First-principles data

Calculations on CaLaMo2O8 (I-4) with r2SCAN+U yield a mean net atomic charge of Ca from Bader analysis of 1.67 e, a mean net atomic charge of La from Bader analysis of 2.25 e, a mean net atomic charge of Mo from Bader analysis of 2.67 e and a mean net atomic charge of O from Bader analysis of -1.16 e.

With DFT (r2SCAN), we obtain for orthorhombic AlGe<sub>3</sub>La<sub>2</sub> (Imm2) a V/N of 23.9 Å3/atom.